## methylated amorphous SiO2 as a model for SiOCH, with 2.8 Si–CH3 nm⁻² and 1.4 OH nm⁻², reaction O-H* + Ru(dmpd)2 → O-Ru(dmpd)* + Hdmpd (Ru(dmpd)2 = bis(2,4-dimethylpentadienyl)ruthenium), lateral cell area 1.45 nm², under 10 Pa of gas
transition-state theory on r2SCAN+rVV10 results
remark: not checked against measurements; one patch of a glass that a learned potential made; the slab may have a lower form
Arrhenius activation energy for product desorption into the gas phase at 250 °C: 1.52 eV
log10(A_des / s⁻¹) for the gaseous product at 250 °C: 19.9
common logarithm of k_des in s⁻¹ for the volatile product at 250 °C: 5.2